First-principles data

wurtzite Al0.67Sc0.33N with Ge on 18.8% of the cation sites and compensating vacancies on 6.25% of the cation sites, stress-free, one quasi-random Al20Sc16Ge9N48 cell, uniform polarization reversal through the layered hexagonal structure
functional: r2SCAN+rVV10
remark: this method missed its lab check; real films switch at far lower fields
E$_{c}$ (intrinsic, max. path slope, forward): 15.7 MV/cm
intrinsic E$_{c}$ from the steepest slope of the path (backward): 17.9 MV/cm